Within HSE06 ΔSCF on r2SCAN geometries, a H interstitial paired with a P substitutional on Si in zircon-type ZrSiO₄ (charge 0, atom: O with 1 P at 1.63 Å and 2 Zr at 2.13 to 2.19 Å, 1.6 Å from the defect) (remark: such values missed their lab check) is found to have an O 1s core-electron binding energy shift (ΔCEBE) relative to the pristine lattice of 0.12 eV.

An O atom (of a hydroxyl; neighbours Zn at 2.00 Å (which has 4 O), Zn at 2.03 Å (4 O), Zn at 2.13 Å (4 O); H at 0.970 Å; 0.97 Å from the defect) at interstitial H (charge -1; as a hydroxyl; nearest metals Zn at 2.3 Å, In at 2.4 Å, Zn at 2.5 Å, Zn at 2.6 Å and In at 3.1 Å) in amorphous indium zinc oxide with an atomic In:Zn ratio of 1:2 was studied in r2SCAN ΔSCF (remark: a learned potential made the glass; it may ionize in a larger cell; metals trap two of the electrons, and in HSE06 such forms are almost never as stable as charge +1; includes a lasting rearrangement of the glass; without the cell's charged background, about 0.2 eV higher per unit of positive charge), where its O 1s core-level binding energy shift relative to the O average in the defect-free film equals 2.05 eV.